PBEsol at r2SCAN's lattice run on rhombohedral LaAlO₃, complex of interstitial H and a substitutional Ca impurity at the La site, charge state 0, C1 symmetry finished: bond length H-O (at the defect) = 1.010 Å, distance H···O (to the nearest acceptor that the defect's H faces) = 1.678 Å
RPBE at r2SCAN's lattice run on α-quartz GeO2 (P3121), Al on Ge's site next to interstitial H, charge 0, C1 symmetry finished: bond length H-O (at the defect) = 0.989 Å, distance H···O (to the nearest acceptor that the defect's H faces) = 2.087 Å, mean distance from Al to 3 O neighbours (for the defect's Al) = 1.735 Å
r2SCAN run on rutile TiO2 (P42/mnm), vacancy of Ti next to interstitial H, charge -3, Cs symmetry (remark: the perfect host has unstable modes in r2SCAN) finished: bond length H-O (at the defect) = 0.973 Å, distance H···O (to the nearest acceptor that the defect's H faces) = 2.209 Å, net spin moment = 0 μB
HSE06 at r2SCAN's lattice run on wurtzite BeO, complex of interstitial H and a substitutional Li impurity at the Be site, Cs geometry, charge q = 0 finished: bond length H-O (at the defect) = 0.960 Å, distance H···O (to the nearest acceptor that the defect's H faces) = 2.011 Å, bond length Li-H (at the defect) = 1.684 Å